Computed values

| Formula | Symmetry | System | Theory | Result |
|---|---|---|---|---|
| tetragonal Ta2ScLaO8 | I-4 | - | SevenNet-l3i5 (machine-learned potential) | formation energy -3.1 eV per atom |
| Fe2SbTe | P-6m2 | - | r2SCAN | net magnetic moment μ 0.9 μ_B/atom |
| tetragonal ZrHfPb2O6 | P4mm | 1 + 1 superlattice | PBEsol | crystal density 9.115 g/cm3; mean NN distance 2.134 angstrom; cell parameter a 4.107 angstrom; unit-cell edge length c 8.426 angstrom; mean nearest-neighbour (NN) distance of hafnium for a coordination number of 6 2.077 angstrom; mean nearest-neighbour (NN) distance of zirconium for a coordination number of 6 2.092 angstrom |
| hexagonal AgCuLi2F4 | P-6m2 | 1 + 1 superlattice | PBEsol | formation energy -1.9 eV per atom |
| Bi2SeTe2 | - | 2D form, two layers, turned 180°, Te over Te | r2SCAN | electron affinity χ 4.4 eV |
| orthorhombic Sn2AuSb2 | Pban | 2 + 2 superlattice | PBE | V/N 27 Å³/atom |
| SiGe | Pmma | 4 + 4 superlattice | GFN1-xTB (tight binding) | V/N 23 Å³/atom |
| hexagonal Ni3Co3MoW | P-6m2 | 1 + 1 superlattice | PBE | V/N 12 Å³/atom |
| orthorhombic CdZnHf | Imma | 1 + 1 superlattice | PBEsol | V/N 18 Å³/atom |
| orthorhombic TiTa3 | Cmmm | - | MACE-MPA-0 (machine-learned potential) | formation energy 0.0 eV per atom |
| Al2SeS | - | sheet, two layers, parallel, Se over Al | r2SCAN+D3(BJ) | valence band maximum below the vacuum level 6.0 eV |
| Cu2AlInO4 | P3m1 | 2 + 2 superlattice | PBE | net magnetic moment μ 0.0 μ_B/atom |